Simulation summary

Crystal & Space group & Functional & Result \\
\hline
Ca4Ru & Ibam & r2SCAN+rVV10 & ruthenium 4d occupation number per atom 8.3; band center ε_4d − EF of occupied Ru states -1.16 eV \\
C14H15ClN4O & No. 2 & r2SCAN+rVV10 & nitrogen 2p occupation number per atom 3.7; centroid of the occupied N 2p PDOS (E_VBM = 0) -4.26 eV; chlorine 3p occupation number per atom 5.1; centroid of the occupied Cl 3p PDOS (E_VBM = 0) -3.26 eV \\
Ca2Ni2In & Immm & r2SCAN & nickel 3d occupation number per atom 9.0; band center ε_3d − EF of occupied Ni states -1.53 eV; indium 5s occupation number per atom 1.5; band center ε_5s − EF of occupied In states -5.90 eV; indium 5p occupation number per atom 2.9; band center ε_5p − EF of occupied In states -2.33 eV \\
Sr6YAl(BO3)6 & No. 148 & r2SCAN & yttrium 4d occupation number per atom 1.1; centroid of the occupied Y 4d PDOS (E_VBM = 0) -3.09 eV; aluminum 3p occupation number per atom 0.8; centroid of the occupied Al 3p PDOS (E_VBM = 0) -4.90 eV; boron 2p occupation number per atom 1.1; centroid of the occupied B 2p PDOS (E_VBM = 0) -4.04 eV \\
AgCuCrF6 & No. 15 & r2SCAN+U & fluorine 2p occupation number per atom 5.7; centroid of the occupied F 2p PDOS (E_VBM = 0) -4.67 eV \\
LaPdSn3 & No. 107 & r2SCAN & lanthanum 5d occupation number per atom 2.0; band center ε_5d − EF of occupied La states -2.69 eV; lanthanum 4f occupation number per atom 0.2; band center ε_4f − EF of occupied La states -1.28 eV; palladium 4d occupation number per atom 9.3; band center ε_4d − EF of occupied Pd states -3.97 eV \\
Y3Zr3TaN8 & No. 166 & r2SCAN & yttrium 4d occupation number per atom 1.5; band center ε_4d − EF of occupied Y states -3.89 eV; zirconium 4d occupation number per atom 2.2; band center ε_4d − EF of occupied Zr states -4.24 eV; tantalum 5d occupation number per atom 2.7; band center ε_5d − EF of occupied Ta states -5.01 eV \\
Lu3NiGa5 & No. 189 & r2SCAN & gallium 4s occupation number per atom 1.0; band center ε_4s − EF of occupied Ga states -7.10 eV; gallium 4p occupation number per atom 2.3; band center ε_4p − EF of occupied Ga states -3.27 eV \\
AgPtAuO4 & Imma & r2SCAN & oxygen 2p occupation number per atom 4.9; band center ε_2p − EF of occupied O states -4.65 eV \\
Y4RuSe3 & Cmmm & r2SCAN & yttrium 4d occupation number per atom 2.0; band center ε_4d − EF of occupied Y states -3.10 eV; ruthenium 4d occupation number per atom 7.6; band center ε_4d − EF of occupied Ru states -2.00 eV; selenium 4p occupation number per atom 4.7; band center ε_4p − EF of occupied Se states -4.58 eV \\
FeSi-type RuGe & - & r2SCAN & ruthenium 4d occupation number per atom 7.4; centroid of the occupied Ru 4d PDOS (E_VBM = 0) -2.81 eV; germanium 4s occupation number per atom 1.3; centroid of the occupied Ge 4s PDOS (E_VBM = 0) -9.49 eV; germanium 4p occupation number per atom 2.6; centroid of the occupied Ge 4p PDOS (E_VBM = 0) -4.41 eV \\
Li2YPO & No. 123 & r2SCAN & yttrium 4d occupation number per atom 1.9; centroid of the occupied Y 4d PDOS (E_VBM = 0) -3.06 eV; phosphorus 3p occupation number per atom 4.3; centroid of the occupied P 3p PDOS (E_VBM = 0) -1.75 eV; oxygen 2p occupation number per atom 5.2; centroid of the occupied O 2p PDOS (E_VBM = 0) -3.88 eV \\
BaPt(AsO4)2 & No. 12 & r2SCAN & barium 5p occupation number per atom 5.9; centroid of the occupied Ba 5p PDOS (E_VBM = 0) -11.23 eV; platinum 5d occupation number per atom 7.6; centroid of the occupied Pt 5d PDOS (E_VBM = 0) -3.92 eV; arsenic 4s occupation number per atom 0.5; centroid of the occupied As 4s PDOS (E_VBM = 0) -9.50 eV \\
La2Pt4Ga3P & No. 115 & r2SCAN & gallium 4s occupation number per atom 1.2; band center ε_4s − EF of occupied Ga states -7.00 eV; gallium 4p occupation number per atom 2.1; band center ε_4p − EF of occupied Ga states -3.37 eV; phosphorus 3p occupation number per atom 3.5; band center ε_3p − EF of occupied P states -4.59 eV \\
Cd3MnS4 & P-43m & r2SCAN+rVV10 & cadmium 4d occupation number per atom 10; centroid of the occupied Cd 4d PDOS (E_VBM = 0) -7.93 eV; manganese 3d occupation number per atom 5.3; centroid of the occupied Mn 3d PDOS (E_VBM = 0) -2.30 eV; sulfur 3p occupation number per atom 5.2; centroid of the occupied S 3p PDOS (E_VBM = 0) -2.52 eV \\
Sr5Pd3 & No. 140 & r2SCAN & palladium 4d occupation number per atom 9.7; band center ε_4d − EF of occupied Pd states -2.66 eV \\
Y4TeS2 & R-3m & r2SCAN+rVV10 & sulfur 3p occupation number per atom 4.6; band center ε_3p − EF of occupied S states -5.45 eV \\
Y2Pt3AlSi4 & No. 115 & r2SCAN & silicon 3p occupation number per atom 2.9; band center ε_3p − EF of occupied Si states -4.31 eV \\
Ta4W3Fe & No. 47 & r2SCAN & tantalum 5d occupation number per atom 4.0; band center ε_5d − EF of occupied Ta states -2.37 eV; tungsten 5d occupation number per atom 5.0; band center ε_5d − EF of occupied W states -2.21 eV; iron 3d occupation number per atom 6.8; band center ε_3d − EF of occupied Fe states -2.00 eV \\
ZrRh3Ge2 & P63/mmc & r2SCAN & germanium 4p occupation number per atom 2.8; band center ε_4p − EF of occupied Ge states -4.29 eV \\
Yb2Au2Pb & P4/mbm & r2SCAN & lead 6s occupation number per atom 1.5; band center ε_6s − EF of occupied Pb states -8.61 eV; lead 6p occupation number per atom 2.7; band center ε_6p − EF of occupied Pb states -2.33 eV \\
LaNiRhSbP & P4/nmm & r2SCAN & phosphorus 3p occupation number per atom 3.6; band center ε_3p − EF of occupied P states -4.39 eV \\
NiRuGe2 & Pmc21 & r2SCAN & germanium 4p occupation number per atom 2.7; band center ε_4p − EF of occupied Ge states -3.73 eV \\
LiCa3Si2N5 & C2/c & r2SCAN & silicon 3p occupation number per atom 1.2; centroid of the occupied Si 3p PDOS (E_VBM = 0) -4.34 eV; nitrogen 2p occupation number per atom 4.7; centroid of the occupied N 2p PDOS (E_VBM = 0) -2.38 eV \\
C12H16O2 & No. 14 & r2SCAN+rVV10 & carbon 2p occupation number per atom 2.8; centroid of the occupied C 2p PDOS (E_VBM = 0) -4.59 eV; hydrogen 1s occupation number per atom 0.7; centroid of the occupied H 1s PDOS (E_VBM = 0) -4.93 eV; oxygen 2p occupation number per atom 4.6; centroid of the occupied O 2p PDOS (E_VBM = 0) -3.59 eV \\
Hf3C2 & No. 166 & r2SCAN & hafnium 5d occupation number per atom 2.8; carbon 2p occupation number per atom 3.3; band center ε_2p − EF of occupied C states -3.26 eV \\
CeCo9Si4 & No. 140 & r2SCAN & silicon 3p occupation number per atom 3.1; band center ε_3p − EF of occupied Si states -4.39 eV \\
ReO3F & P2/c & r2SCAN+rVV10 & rhenium 5d occupation number per atom 3.8; centroid of the occupied Re 5d PDOS (E_VBM = 0) -4.16 eV; oxygen 2p occupation number per atom 4.5; centroid of the occupied O 2p PDOS (E_VBM = 0) -2.03 eV; fluorine 2p occupation number per atom 5.6; centroid of the occupied F 2p PDOS (E_VBM = 0) -2.44 eV \\
V6GaAl2 & No. 2 & r2SCAN & aluminum 3p occupation number per atom 2.5; band center ε_3p − EF of occupied Al states -3.28 eV \\
Mn2FeAl & No. 47 & r2SCAN & manganese 3d occupation number per atom 5.7; band center ε_3d − EF of occupied Mn states -2.61 eV; iron 3d occupation number per atom 6.8; band center ε_3d − EF of occupied Fe states -2.43 eV; aluminum 3p occupation number per atom 2.7; band center ε_3p − EF of occupied Al states -3.49 eV \\
Ca4SnS5 & I4 & r2SCAN & tin 5s occupation number per atom 1.9; centroid of the occupied Sn 5s PDOS (E_VBM = 0) -5.45 eV; tin 5p occupation number per atom 1.7; sulfur 3p occupation number per atom 5.3; centroid of the occupied S 3p PDOS (E_VBM = 0) -2.89 eV \\
HfZr3N2 & P-3m1 & r2SCAN & hafnium 5d occupation number per atom 2.6; band center ε_5d − EF of occupied Hf states -2.18 eV; zirconium 4d occupation number per atom 2.7; band center ε_4d − EF of occupied Zr states -2.07 eV; nitrogen 2p occupation number per atom 4.1; band center ε_2p − EF of occupied N states -5.01 eV \\